ωB97M-V//ωB97X-D3(BJ) run on gaseous CH2FCl, name: chlorofluoromethane finished: Cl 3p AO contribution to the excess-electron MO (fragmented anion) = 89 %, C 2p AO contribution to the excess-electron MO (fragmented anion) = 8 %, root-mean-square (RMS) radius of the attached electron's orbital in the fragmented anion = 1.6 Å